First-principles data

rev-vdW-DF2//r²SCAN+rVV10 run on bare Ru(0001), triethylaluminium adsorbed on a full inhibitor layer of aniline (bound by aniline → C6H6N* + ½ H2; 1.9 per nm²), 1.57 nm² cell (remark: not checked against measurements) finished: non-dissociative adsorption energy (negative if bound) = -1.59 eV
r²SCAN+rVV10 run on clean Cu(111), methoxo(methyl)bis(methylcyclopentadienyl)hafnium adsorbed, surface cell area 1.48 nm² finished: non-dissociative adsorption energy (negative if bound) = -1.19 eV